DFT results

Ga1 N1, Cr replacing Ga, charge +1, spin 1, about C3v symmetry, nucleus: Ga with 4 N at 1.94 to 1.95 Å, 5.52 Å from the atom with the most spin, mean of 3 alike
functional: hybrid DFT (HSE06)
remark: the isotropic part lacks core polarization
⁶⁹Ga principal hyperfine coupling constant (smallest in magnitude): 0.85 MHz
⁶⁹Ga principal hyperfine coupling constant (second largest in magnitude): 0.86 MHz
⁶⁹Ga principal hyperfine coupling constant (largest in magnitude): 1.23 MHz